First-principles data

transition-state theory on r²SCAN+rVV10 run on a-Si3N4 surface bearing 4.3 NH2 groups and 4.3 NH groups per nm², reaction Ru(tmm)(CO)3 → Ru(tmm)(CO)2* + CO (Ru(tmm)(CO)3 = tricarbonyl(trimethylenemethane)ruthenium) at a full inhibitor layer of butanal (bound by butanal → C4H8O*; 0.9 per nm²), 1.16 nm² cell, gas at 10 Pa (remark: not checked against measurements; an unconfirmed saddle; its edge-sharing tetrahedra may be unusually reactive; one patch of a glass that a learned potential made; the slab has a lower form; with estimated vibrations) finished: log10 of the net rate per site in s⁻¹, ignoring competing reactions (150 °C) = -12.0, log10 of the net rate per site in s⁻¹, ignoring competing reactions (250 °C) = -9.7, log10 of the net rate per site in s⁻¹, ignoring competing reactions (350 °C) = -8.2
transition-state theory on HSE06-D3(BJ)//r²SCAN+rVV10 run on amorphous SiO2 with 4.1 OH/nm², reaction O-H* + Ru(acac)3 → O-Ru(acac)2* + Hacac (Ru(acac)3 = tris(acetylacetonato)ruthenium) at a full inhibitor layer of (dimethylamino)trimethylsilane (bound by SiMe3(NMe2) + H* → SiC3H9* + C2H7N; 2.8 per nm²), 1.45 nm² cell, gas at 10 Pa (remark: not checked against measurements; crowded by its periodic images; from a constrained structure, not a true saddle; one patch of a glass that a learned potential made; the final products' energy is unknown; the slab has a lower form; with estimated vibrations) finished: log10 of the net rate per site in s⁻¹, ignoring competing reactions (150 °C) = -42.6, log10 of the net rate per site in s⁻¹, ignoring competing reactions (250 °C) = -35.4, log10 of the net rate per site in s⁻¹, ignoring competing reactions (350 °C) = -30.5
transition-state theory on rev-vdW-DF2//r²SCAN+rVV10 run on bare (0001) face of ruthenium, reaction TiCl4 → TiCl3* + Cl* at a full inhibitor layer of acetic acid (bound by AcOH → C2H3O2* + ½ H2; 7.6 per nm²), less one molecule per cell,, 1.57 nm² cell, gas at 10 Pa (remark: not checked against measurements; from a constrained structure, not a true saddle; includes a rearrangement of the surface; the product can fall back, so it assumes a further step that takes 1 s; the top may be a constrained point on the way into the layer; with estimated vibrations) finished: log10 of the net rate per site in s⁻¹, ignoring competing reactions (150 °C) = -7.3, log10 of the net rate per site in s⁻¹, ignoring competing reactions (250 °C) = -8.3, log10 of the net rate per site in s⁻¹, ignoring competing reactions (350 °C) = -9.0
transition-state theory on r²SCAN+rVV10 run on bare (110) face of tungsten, reaction Hf(NMe2)4 → C8H23HfN4* + H* (by C-H scission; Hf(NMe2)4 = tetrakis(dimethylamido)hafnium) at a full inhibitor layer of N,N-dimethylaniline (bound by PhNMe2 → C8H10N* + ½ H2; 2.0 per nm²), 1.48 nm² cell, gas at 10 Pa (remark: not checked against measurements; assumes that the H is carried off; with estimated vibrations) finished: log10 of the net rate per site in s⁻¹, ignoring competing reactions (150 °C) = -10.9, log10 of the net rate per site in s⁻¹, ignoring competing reactions (250 °C) = -10.1, log10 of the net rate per site in s⁻¹, ignoring competing reactions (350 °C) = -9.5
transition-state theory on optB88-vdW//r²SCAN+rVV10 run on amorphous Al2O3 with 7.2 OH/nm², reaction O-H* + MoO2Br2 → O-MoO2Br* + HBr at a full inhibitor layer of bis(dimethylamino)dimethylsilane (bound by SiMe2(NMe2)2 + H* → SiC4H12N* + C2H7N; 1.8 per nm²), 1.11 nm² cell, gas at 10 Pa (remark: not checked against measurements; an unconfirmed saddle; one patch of a glass that a learned potential made; the slab has a lower form; with estimated vibrations) finished: log10 of the net rate per site in s⁻¹, ignoring competing reactions (250 °C) = 2.9, log10 of the net rate per site in s⁻¹, ignoring competing reactions (400 °C) = 2.1, log10 of the net rate per site in s⁻¹, ignoring competing reactions (550 °C) = 1.7